DFT results

AgCuAl2O4 (P-6m2), conduction-band electrons by HSE06 + SOC => S at carrier concentration 1e+18 cm⁻³ and T = 300 K -489 μV/K, S at carrier concentration 1e+19 cm⁻³ and T = 300 K -294 μV/K, S at carrier concentration 1e+20 cm⁻³ and T = 300 K -121 μV/K, S at carrier concentration 1e+21 cm⁻³ and T = 300 K -21 μV/K
dihafnium sulfide (Hf2S) (P63/mmc) by DFT (r2SCAN) => average linear thermal expansion coefficient at room temperature 6.8 ppm/K, mean CLTE, 300 K to 1000 K 7.2 ppm/K, fully quasi-harmonic thermal expansion coefficient at room temperature 7.0 ppm/K, mean Gruneisen coefficient γ(300 K) 1.38, isochoric temperature derivative of pressure at room temperature 2.8 MPa/K, zero-point volume expansion 0.30 % of volume
Fe2C2N3H3F5 (C2/c) by DFT (r2SCAN) => total magnetic moment per atom 0.00 Bohr magnetons per atom
ordered W0.5Mo0.5S2 (P-3m1) by r²SCAN + SOC (remark: The undoped crystal's own electrons and holes change the coefficient by 10 μV/K or more up to 10¹⁸ per cm³ at 900 K, and the second set's often at heavier doping and lower temperature too. Those values hang on the gap, and on giving electrons and holes the same relaxation time. r2SCAN usually makes a gap too narrow. HSE06 gives these bands a gap of 1.33 eV) => intrinsic electrical conductivity in the a direction divided by the relaxation time at 600 K 0.00095 ×10¹⁸ per Ω m s, intrinsic electrical conductivity in the a direction divided by the relaxation time at 900 K 0.035 ×10¹⁸ per Ω m s